First-principles data

Crystal & Symmetry & Functional & Static k value \\
\hline
rhombohedral Sr$_6$N$_2$Te$_3$ & R-3c & r2SCAN and r2SCAN+rVV10 & 13.8 \\